## ordered In0.2Ga0.4Al0.4N in Imm2, no. 44
HSE06 results
computed band gap Eg: 3.03 eV

## Mg6SO3Se2 in P1, no. 1, under 6 GPa
HSE06 results
computed band gap Eg: 4.08 eV